Calculated properties

DFT-r2SCAN predicts that Pd9AgBi2 (space group P4/mmm, #123) (at 4 GPa) has a cell volume per atom of 16.2 Å^3/atom.